Q: What does r2SCAN meta-GGA give for the lanthanum tin hydride LaSnH in Cmcm, #63?
A: The density is 6.73 g cm⁻³, the energy above the convex hull of competing phases is -47 meV per atom, the cohesive energy E_c is 4.01 eV/atom and the density of states at the Fermi level is 0.23 per eV per atom.

Q: What does HSE06+D3 give for HgF in I4/mmm?
A: The computed E_g^dir is 3.79 eV, the density is 9.87 g cm⁻³ and the energy above the convex hull of competing phases is -102 meV per atom.
Experiment gives it a density of 8.73 g/cm³ (given as specific gravity).

Task: estimate the r²SCAN+rVV10 result for the strontium calcium titanium oxide SrCaTi2O6 in Pmn21, #31 (spin polarization neglected).
Answer: shear modulus 97.3 GPa and Young's modulus 247 GPa

Task: estimate the GGA-PBEsol result for the hafnium gallium aluminum boride HfGa5Al2B4 in P-3m1, #164.
Answer: E_f -0.22 eV/atom

Q: What does r2SCAN meta-GGA give for Ba2NI in R-3m?
A: The ε_∞ (r2SCAN) is 5.44.

Q: What does r2SCAN meta-GGA give for the strontium aluminum nitride Sr3AlN in Pm-3m, #221?
A: The E_f is -0.40 eV/atom.

Task: estimate the r²SCAN+rVV10 result for Hf3ReRu2Si3 in Amm2.
Answer: average volume per atom 15.4 Å^3/atom

Task: estimate the the Bethe-Salpeter equation (on r²SCAN's bands, from G0W0's gap) result for Mg5Zn3Ta4O18 in P3.
Answer: computed optical gap (first bright exciton, based on the G₀W₀ band gap) 5.52 eV

Task: estimate the r2SCAN meta-GGA result for ThYB4C2 in Pmm2, #25.
Answer: ρ_ph(300 K) along the best-conducting direction (r2SCAN) 18.38 μΩ-cm, resistivity anisotropy ρ_max/ρ_min (r2SCAN) 1.53, Ziman resistivity ρ_e-ph at T = 77 K (r²SCAN) 1.45 μΩ-cm, phonon-limited temperature coefficient of resistivity α (r2SCAN, 300 K) 0.483 % per K, τ_Drude (300 K, r2SCAN) 11.8 fs and Drude plasma frequency calculated with r2SCAN 4.44 eV

Q: What does LDA against the same mixture give for kagome metal V3KSb5 (compare: mixture)?
A: The energy above the competing phase assemblage in the local-density approximation is -48 meV per atom.

Task: estimate the r2SCAN meta-GGA result for the Re-Al compound ReAl4 in Im-3m, #229.
Answer: average volume per atom 19.4 Å^3/atom

Q: What does r2SCAN meta-GGA give for the potassium scandium selenide KScSe2 in R-3m, #166?
A: The average volume per atom is 26.1 Å^3/atom.